Simulation summary

Compound & Space group & Theory & Result & measured \\
\hline
Fe2CoPd & Fm-3m & r2SCAN & density 8.97 g/cm³; cohesive energy 4.55 eV/atom; states at Fermi level 1.277 per eV per atom & - \\
tetragonal CuAlN & I$\bar{4}$2d & r2SCAN & density 5.01 g/cm³; energy above competing phases 919 meV/atom; cohesive energy 4.26 eV/atom; states at Fermi level 0.11 per eV per atom & - \\
monoclinic Tl$_{2}$InTaS$_{5}$ & P2$_{1}$/m & r2SCAN & density 6.54 g/cm³; energy above competing phases 42 meV/atom; cohesive energy 4.06 eV/atom; states at Fermi level 0.15 per eV per atom & - \\
cubic Cu$_{3}$V$_{4}$O$_{12}$ & Im$\bar{3}$ & r2SCAN & density 5.28 g/cm³; energy above competing phases 52 meV/atom; cohesive energy 5.36 eV/atom; states at Fermi level 0.22 per eV per atom & - \\
monoclinic ScWAs$_{3}$ & C2/m & r2SCAN+rVV10 & density 7.94 g/cm³; energy above competing phases 224 meV/atom; cohesive energy 4.84 eV/atom; states at Fermi level 0.41 per eV per atom & - \\
orthorhombic HfSi$_{6}$ & Pmma & r2SCAN & density 4.66 g/cm³; energy above competing phases 236 meV/atom; cohesive energy 4.92 eV/atom; states at Fermi level 0.28 per eV per atom & - \\
orthorhombic Sc$_{3}$Si$_{4}$Bi$_{3}$ & Pmmn & r2SCAN+rVV10 & density 6.80 g/cm³; energy above competing phases 140 meV/atom; cohesive energy 4.35 eV/atom; states at Fermi level 0.52 per eV per atom & - \\
orthorhombic Ca$_{2}$InGaON$_{2}$ & Pnma & r2SCAN & density 5.02 g/cm³; cohesive energy 4.41 eV/atom & - \\
monoclinic Ru$_{3}$S$_{5}$F$_{2}$ & P2$_{1}$/c & r2SCAN+rVV10 & density 5.68 g/cm³; energy above competing phases 66 meV/atom; cohesive energy 4.70 eV/atom; states at Fermi level 0.25 per eV per atom & - \\
orthorhombic TcSi$_{3}$ & Cmce & r2SCAN & density 4.87 g/cm³; cohesive energy 5.11 eV/atom; states at Fermi level 0.47 per eV per atom & - \\
tetragonal ScTi$_{2}$VRu$_{8}$Ge$_{3}$As & P4/mmm & r2SCAN & density 9.68 g/cm³; energy above competing phases 56 meV/atom; cohesive energy 5.82 eV/atom; states at Fermi level 0.05 per eV per atom & - \\
tetragonal Ti$_{2}$MnFeRu$_{4}$ & P4/mmm & r2SCAN & density 9.15 g/cm³; energy above competing phases 43 meV/atom; cohesive energy 5.71 eV/atom; states at Fermi level 0.50 per eV per atom & - \\
rhombohedral Ba$_{3}$Y$_{2}$P$_{4}$ & R$\bar{3}$ & r2SCAN & density 3.86 g/cm³; energy above competing phases 149 meV/atom; cohesive energy 4.47 eV/atom; states at Fermi level 0.19 per eV per atom & - \\
HfWN3 & Pnma & PBEsol & density 12.44 g/cm³; energy above competing phases 165 meV/atom; states at Fermi level 0.36 per eV per atom & - \\
hexagonal MoTcP$_{2}$ & P$\bar{6}$m2 & r2SCAN & density 7.49 g/cm³; cohesive energy 5.29 eV/atom; states at Fermi level 0.419 per eV per atom & - \\
Ti5Mn4 & P-31m & PBEsol & density 6.47 g/cm³; energy above competing phases 42 meV/atom; states at Fermi level 1.07 per eV per atom & - \\
MgZnBeO3 & P1 & r2SCAN & density 4.30 g/cm³; energy above competing phases 75 meV/atom; cohesive energy 5.04 eV/atom & - \\
Y2NbO5 & C2/m & r2SCAN & density 5.36 g/cm³; energy above competing phases 16 meV/atom; cohesive energy 7.13 eV/atom & - \\
monoclinic Cu$_{5}$Si$_{3}$ & P2$_{1}$/m & r2SCAN & density 6.11 g/cm³; energy above competing phases 57 meV/atom; cohesive energy 4.19 eV/atom; states at Fermi level 0.22 per eV per atom & - \\
trigonal NiS$_{2}$ (nickel disulfide) & P$\bar{3}$m1 & r2SCAN+rVV10 & density 4.35 g/cm³; cohesive energy 4.03 eV/atom; states at Fermi level 0.406 per eV per atom & NiS2 (pyrite, Pa-3): density 4.46 g/cm³ \\
orthorhombic Cr$_{5}$B & Cmcm & r2SCAN & density 6.64 g/cm³; energy above competing phases 34 meV/atom; cohesive energy 4.04 eV/atom; states at Fermi level 0.29 per eV per atom & - \\
rhombohedral Cu$_{2}$Be$_{2}$GeO$_{5}$ & R$\bar{3}$m & r2SCAN & density 4.49 g/cm³; energy above competing phases 381 meV/atom; cohesive energy 4.87 eV/atom; states at Fermi level 0.21 per eV per atom & - \\
monoclinic CuGe$_{2}$O$_{5}$ & C2/m & r2SCAN & density 6.19 g/cm³; energy above competing phases 24 meV/atom; cohesive energy 4.76 eV/atom & - \\
orthorhombic Mn$_{2}$Co & Imma & r2SCAN & density 7.43 g/cm³; energy above competing phases 120 meV/atom; cohesive energy 3.83 eV/atom; states at Fermi level 0.49 per eV per atom & - \\